Crystal  Space group  Theory  Result
monoclinic NbNa2SbO6  P21/c, #14  an optimally tuned hybrid (PBE-based)  tuned share of exact exchange at short range 25.2 %; spread of the Wannier function that it's tuned on 1.00 Å²
monoclinic TiBiSrO3F3  Pc, #7  r2SCAN+rVV10  net moment 0.0 μB per atom